tetragonal AuCo2CuPt4 [P4mm] by DFT-PBEsol -> net magnetic moment 0.62 μB per atom